Computed values

Calculations on Hf₄C₂O in C2/m with r2SCAN meta-GGA yield a volume per atom of 14 Å³/atom.

With AFQMC on cohesion (with the RPA's size correction), we obtain for SrGe(BO3)2 in R-3 an AFQMC atomization energy per atom of 6.063 eV atom⁻¹ and a relative correlation contribution to the cohesive energy of 31 %.